DFT results

- hexagonal triberyllium dinitride, temperature: 300, bands: hse06, carriers: electrons, doping: 19: perturbation theory (r2SCAN) ε∞ used in AMSET 4.5
- rubidium indium telluride RbIn₅Te₈ (I4̄m2), temperature: 600, bands: hse06, carriers: holes, doping: 19: perturbation theory (r2SCAN) ε∞ used in AMSET 7.7
- palladium tin oxide Pd₃SnO₈ (P2₁/c): perturbation theory (r2SCAN) ε∞ used in AMSET 14.3
- Bi₄Te₅S (R3̄m), temperature: 300, bands: hse06, carriers: electrons, doping: 19: perturbation theory (r2SCAN) ε∞ used in AMSET 21.0
- silver telluride AgTe₄ (C2), temperature: 600, bands: hse06, carriers: electrons, doping: 19: perturbation theory (r2SCAN) ε∞ used in AMSET 26.1
- MoPo₂ (P6₃/mmc), temperature: 600, bands: hse06, carriers: electrons, doping: 19: perturbation theory (r2SCAN) ε∞ used in AMSET 17.5
- Cu2ZnO4 (I41/amd): perturbation theory (r2SCAN+U) ε∞ used in AMSET 7.3
- copper indium selenide CuIn₃Se₅ (P1): perturbation theory (r2SCAN) ε∞ used in AMSET 8.6